{"compound": "rhombohedral yttrium oxyfluoride", "system": "As_{O} defect", "method": "HSE06", "remark": "the carriers may be the host's own; a charge may not be stable; not checked against measurements", "highest stable charge [e]": 7}
{"compound": "theta-alumina", "system": "N_{O}-N_{O} complex, charge state +2, 3-coordinated O site, C_i site symmetry", "method": "RPBE at r2SCAN's lattice", "bond length N-N (at the defect) [Å]": 1.275}
{"compound": "O vacancy in the near-interface region of amorphous Al₂O₃ on (001)-oriented bixbyite In₂O₃", "system": "0.0 Å into the amorphous Al2O3 from interface 2, at a site bonded to 2 Al + 2 In, Fermi level at the VBM of bixbyite In2O3, against O2 molecules", "method": "r2SCAN", "remark": "one site in one model; the defect moves or rebonds away from this site; not converged with the cell's size; not checked against measurements", "formation energy (charge 0) [eV]": 4.82}
{"compound": "zinc-blende gallium phosphide", "space_group": "F-43m, #216", "system": "v_{P} defect, net spin moment: 0 μB for charge +1, 1 μB for charge 0", "method": "HSE06", "remark": "one charge is never the lowest (negative U); from an extrapolated curve; such barriers missed their lab check, and real ones can be far lower", "classical capture barrier from the configuration-coordinate curves (hole capture at charge 0) [eV]": 0.42}
{"compound": "ZnTe (zinc telluride)", "space_group": "F-43m, #216", "system": "Cl_{Te} defect, global-minimum configuration found for each charge state", "method": "DD-r2SCAN", "remark": "not checked against measurements", "lowest principal value of the elastic dipole (positive if it expands the crystal) (charge +1, Fermi level at the valence band top) [eV]": -0.3, "middle principal value of the elastic dipole (positive if it expands the crystal) (charge +1, Fermi level at the valence band top) [eV]": -0.3, "highest principal value of the elastic dipole (positive if it expands the crystal) (charge +1, Fermi level at the valence band top) [eV]": 2.4}
{"compound": "fluorinated m-ZrO₂(-111) with 18.0 F/nm²", "system": "ligand transfer F* + NbCl5 → Cl* + NbFCl4, which hands Cl to a top Zr atom (originally bonded to 5 F and 3 O), 1.33 nm² surface cell", "method": "transition-state theory on RPBE//r2SCAN+rVV10", "remark": "r2SCAN+rVV10 missed its lab check on barriers; a higher saddle may lie on the way; the starting site has a lower form; the surface is metastable, as it has a lower form", "log10 of the rate of crossing the barrier in s⁻¹ (from the gas at 1 Torr, per free site, 150 °C)": -16.5, "log10 of the rate of crossing the barrier in s⁻¹ (from the gas at 1 Torr, per free site, 250 °C)": -13.4, "log10 of the rate of crossing the barrier in s⁻¹ (from the gas at 1 Torr, per free site, 350 °C)": -11.3}
{"compound": "the reaction N2H4* + F* → NH2NH* + HF* on Rh(111) precovered with 9.9 F per nm²", "system": "1.01 nm² cell", "method": "RPBE//rev-vdW-DF2", "remark": "not checked against measurements; an adsorbed state may be short-lived", "reaction energy (each species adsorbed separately) [eV]": -0.11}
{"compound": "P_Si–H complex near the interface between SiO₂ and the polar faces of 4H-SiC", "system": "in the 4H-SiC, 0.8 Å away from interface 1 with SiO₂, Si face (0001)", "method": "HSE06", "remark": "one site in one model", "net spin moment (charge state +2) [μB]": 0.00}